gallium arsenide, interstitial iron (Fe_{i}) diffusion, zinc-blende, charge state +1, unpaired electrons: 3 | RPA+ on HSE06's orbitals (remark: The search reached its limit of time before it had tried every likely hop, so a lower path is likelier than usual) | barrier to long-range migration in 3D 0.45 eV
ZrO2, F migration by the vacancy mechanism, monoclinic, on O's site, paired with a vacancy of O, charge +1 | DFT-r2SCAN (remark: this method missed its lab check) | E_m in the (1 0 0) plane 2.48 eV
silicon (space group No. 227), interstitial gold (Au_{i}) diffusion, diamond-cubic, charge state +1 | DFT-r2SCAN | E_mig for 3D diffusion 0.16 eV
silicon carbide (space group No. 186), interstitial sulfur (S_{i}) diffusion, 4H, charge state 0 | DFT-r2SCAN | E_m in the (0 0 1) plane 1.32 eV | upper-bound migration barrier for 3D percolation 1.78 eV
Zn2TeSe (space group P-4m2), Zn migration by the interstitial mechanism, charge: 2, path: the easiest | r2SCAN+rVV10 on a learned potential's paths | activation barrier for hopping 0.21 eV
strontium titanate, V_{Ti} migration, tetragonal, charge state -4 | DFT-r2SCAN (remark: The elastic band doubled back on itself, so its highest point may not be the hop's lowest saddle; not checked against measurements) | E_m (second-shortest jump, 3.91 Å) 5.16 eV
stibnite (antimony trisulfide), V_{S} migration, ion charge: -2, path: the easiest | HSE06 on a learned potential's paths | activation barrier for hopping 0.65 eV
germanium dioxide, interstitial copper (Cu_{i}) diffusion, α-quartz, charge state +1 | DFT-HSE06 (remark: this method missed its lab check) | migration energy E_m parallel to [0 0 1] 0.15 eV
BeO (space group P63mc), Ca migration by the vacancy mechanism, wurtzite, on Be's site, paired with a vacancy of Be, charge -2 | DFT-HSE06 | E_m in the (0 0 1) plane 2.23 eV
zinc telluride, interstitial germanium (Ge_{i}) diffusion, zinc-blende, charge state 0 | RPA+ on HSE06's orbitals (remark: The lowest form's or the saddle's largest moves, in the smaller cell and then in HSE06, add up to over 0.8 Å, so HSE06's value is less sure; this method missed its lab check) | barrier to long-range migration in 3D 0.46 eV
zinc selenide, interstitial tin (Sn_{i}) diffusion, zinc-blende, charge state 0 | RPA+ on r2SCAN's orbitals (remark: this method missed its lab check) | barrier to long-range migration in 3D 0.52 eV
indium phosphide, interstitial vanadium diffusion, zinc-blende, charge state +2, unpaired electrons: 3 | DFT-HSE06 | barrier to long-range migration in 3D 0.95 eV
Y4MgRh3O12 (space group No. 2), V_{O} migration, path: the easiest | r2SCAN on a learned potential's paths | activation barrier for hopping 1.08 eV
Al2O3 (space group R-3c), S migration by the interstitial mechanism, corundum, charge -2 | DFT-r2SCAN | E_mig for 3D diffusion 2.41 eV
zinc oxide (space group No. 186), interstitial vanadium diffusion, wurtzite, charge state +2, unpaired electrons: 3 | DFT-r2SCAN (remark: In r2SCAN a form with the displaced host atom further from the guest, or the host further rearranged, lies up to 0.2 eV below the lowest compact form; At the lowest form or the saddle a carrier is only weakly bound, and spreads over much of the supercell) | E_m in the (0 0 1) plane 1.04 eV | upper-bound migration barrier for 3D percolation 1.26 eV
aluminum arsenide, interstitial magnesium (Mg_{i}) diffusion, zinc-blende, charge state +2 | RPA+ on r2SCAN's orbitals | barrier to long-range migration in 3D 1.06 eV
indium oxide (space group No. 206), vacancy-mediated sulfur diffusion on the oxygen sublattice, bixbyite, charge state +2 | DFT-HSE06 | E_mig for 3D diffusion 2.31 eV | maximum saddle-point energy of jumps in which the solute moves 2.19 eV
aluminum nitride, interstitial iron (Fe_{i}) diffusion, wurtzite, charge state 0, unpaired electrons: 2 | DFT-HSE06 (remark: 2 of the search's elastic bands or relaxations gave no result, which could hide a lower path; r2SCAN's value in the smaller cell, where this and the later corrections are taken, differs from the larger cell's by 0.24 eV; this method missed its lab check) | E_m in the (0 0 1) plane 1.09 eV
hafnium oxide (space group No. 14), interstitial helium (He_{i}) diffusion, monoclinic, charge state 0 | DFT-HSE06 | E_m in the (1 0 0) plane 1.71 eV
GaN, Mg migration by the interstitial mechanism, wurtzite, charge +2 | RPA+ on r2SCAN's orbitals (remark: this method missed its lab check) | barrier to long-range migration in 3D 2.15 eV
titanium dioxide (space group No. 141), vacancy-mediated yttrium diffusion on the titanium sublattice, anatase, charge state -5 | DFT-HSE06 (remark: The guest and the vacancy have formal charges of one sign, so they may repel, and be kept together only by the definition) | E_mig along [0 1 0] 2.26 eV | maximum saddle-point energy of jumps in which the solute moves 1.97 eV
ZnS, Cr migration by the interstitial mechanism, zinc-blende, charge +1, unpaired electrons: 5 | RPA+ on r2SCAN's orbitals (remark: this method missed its lab check) | barrier to long-range migration in 3D 0.58 eV
lanthanum oxide (space group No. 164), interstitial carbon (C_{i}) diffusion, hexagonal, charge state -2 | DFT-r2SCAN | E_m in the (0 0 1) plane 1.96 eV | upper-bound migration barrier for 3D percolation 2.44 eV
yttrium oxide, interstitial copper (Cu_{i}) diffusion, bixbyite, charge state +1 | DFT-r2SCAN (remark: The test that the top is a first-order saddle didn't settle; this method missed its lab check) | barrier to long-range migration in 3D 0.83 eV
GaSb (space group F-43m), Li migration by the interstitial mechanism, zinc-blende, charge +1 | DFT-HSE06 | E_mig for 3D diffusion 0.40 eV
gallium phosphide (space group No. 216), interstitial molybdenum (Mo_{i}) diffusion, zinc-blende, charge state 0 | DFT-r2SCAN (remark: If the spin changes on the way, to 4 unpaired electrons, the barrier in r2SCAN could be as low as 1.72 eV; If the spin changes on the way, to 4 unpaired electrons, the barrier in HSE06 could be as low as 1.74 eV; If the spin changes on the way, to 2 unpaired electrons, the barrier in r2SCAN in the smaller cell could be as low as 2.10 eV) | E_mig for 3D diffusion 2.35 eV
Al5C3N (space group No. 186), V_{Al} migration, ion charge: 3, path: the easiest | r2SCAN on a learned potential's paths | activation barrier for hopping 1.63 eV
BaTi2O5 (space group C2/m), Ba migration by the vacancy mechanism, charge: 2, path: the easiest | HSE06 on a learned potential's paths | activation barrier for hopping 2.48 eV
rhombohedral Sb2Se3 (space group R-3m), Sb migration by the vacancy mechanism, charge: 3, path: the easiest | r2SCAN+rVV10 on a learned potential's paths | activation barrier for hopping 1.04 eV
Ag2MgSiTe4 (space group No. 121), V_{Ag} migration, ion charge: 1, path: the easiest | r2SCAN+rVV10 on a learned potential's paths | activation barrier for hopping 0.63 eV
ordered Hf0.125Ti0.875N (space group No. 225), V_{N} migration, path: the easiest | r2SCAN on a learned potential's paths | activation barrier for hopping 3.28 eV
boron arsenide, interstitial beryllium (Be_{i}) diffusion, zinc-blende, charge state +2 | RPA+ on r2SCAN's orbitals (remark: this method missed its lab check) | barrier to long-range migration in 3D 1.17 eV